Calculated properties

The reaction MoOF3* + H2 → MoHOF2* + HF on a-HfO2 (6.7 OH/nm²) bearing O-MoOF3* from O-H* + MoOF4 → O-MoOF3* + HF (1.19 nm² cell, gas at 10 Pa) was studied in transition-state theory on r2SCAN+rVV10 (remark: not checked against measurements; an unconfirmed saddle; one patch of a glass that a learned potential made; the precursor's own reaction is doubtful; with estimated vibrations), where its log10 of the net turnover frequency in s⁻¹ at 150 °C, neglecting competing reactions equals -12.7, its log10 of the net turnover frequency in s⁻¹ at 250 °C, neglecting competing reactions equals -9.2, its log10 of the net turnover frequency in s⁻¹ at 350 °C, neglecting competing reactions equals -6.9 and its log10 of the net turnover frequency in s⁻¹ at 450 °C, neglecting competing reactions equals -5.2.
Within transition-state theory on rev-vdW-DF2//r2SCAN+rVV10, the reaction [C6H5N]H* + ZnEt2 → [C6H5N]ZnEt* + C2H6 (ZnEt2 = diethylzinc) at a full inhibitor layer of aniline (bound by aniline → C6H6N* + ½ H2; 4.5 per nm²), less one molecule per cell, on clean (100)-oriented TiN surface (1.78 nm² cell, gas at 10 Pa) (remark: not checked against measurements; its electronic state is in doubt; with estimated vibrations) is found to have a log10 of the net turnover frequency in s⁻¹ at 150 °C, neglecting competing reactions of -11.9, a log10 of the net turnover frequency in s⁻¹ at 250 °C, neglecting competing reactions of -9.5 and a log10 of the net turnover frequency in s⁻¹ at 350 °C, neglecting competing reactions of -7.9.
The reaction Hf(NMe2)4 → Hf(NMe2)3* + NMe2* (Hf(NMe2)4 = tetrakis(dimethylamido)hafnium) at a full inhibitor layer of butyltrihydroxysilane (bound by Si(nBu)(OH)3 → SiC4H11O3* + ½ H2; 5.4 per nm²) on clean W(110) surface (1.48 nm² cell, gas at 10 Pa) was studied in transition-state theory on optB88-vdW//r2SCAN+rVV10 (remark: not checked against measurements; a surface atom is drawn up, over an unknown barrier; from a constrained structure, not a true saddle; its electronic state is in doubt; the final products' energy is unknown; with estimated vibrations), where its log10 of the net turnover frequency in s⁻¹ at 150 °C, neglecting competing reactions equals -151.0, its log10 of the net turnover frequency in s⁻¹ at 250 °C, neglecting competing reactions equals -123.5 and its log10 of the net turnover frequency in s⁻¹ at 350 °C, neglecting competing reactions equals -104.8.
The reaction O-H* + Ru(EtCp)2 → O-Ru(EtCp)* + EtCpH (Ru(EtCp)2 = bis(ethylcyclopentadienyl)ruthenium) at a full inhibitor layer of acetylacetone (enol) (bound by Hacac → C5H7O2* + H*; 0.7 per nm²) on amorphous SiO2 with 4.1 OH per 100 Å² of surface (1.45 nm² cell, gas at 10 Pa) was studied in transition-state theory on HSE06-D3(BJ)//r2SCAN+rVV10 (remark: not checked against measurements; one patch of a glass that a learned potential made; the slab has a lower form; with estimated vibrations), where its log10 of the net turnover frequency in s⁻¹ at 250 °C, neglecting competing reactions equals -14.1 and its log10 of the net turnover frequency in s⁻¹ at 350 °C, neglecting competing reactions equals -12.1.